| Crystal | Space group | Theory | Result |
|---|---|---|---|
| calcium yttrium cobalt phosphide (Ca3YCo8P8) | #123 | r²SCAN | mean atomic volume 13.9 A^3/atom |
| strontium tin phosphide (Sr7SnP6) | #72 | r2SCAN+rVV10 shifted to the HSE06 gap | calculated absorption threshold measured from the band-gap energy 0.27 eV; optical absorption edge at 10 μm⁻¹ (direct transitions only) 2.55 eV; α at 589 nm (direct transitions only) 2.5 per μm; ideal solar cell efficiency η (thickness L = 0.5 μm, direct absorption) 21.7 % |